Formula	Symmetry	System	Method	Remark	Result
Co2Mg3Sm4	P2/m	Mg–Sm antisite pair, charge: 0	DFT (r2SCAN)	-	defect formation energy E_form of a closely spaced antisite pair 0.89 eV
zinc-blende AlAs	F-43m	O on As's site next to Te on As's site	hybrid DFT (HSE06)	the host may rearrange around O_As–Te_As(0)	(+2/0) CTL above the VBM 0.90 eV; (+2/0) CTL below the CBM 1.19 eV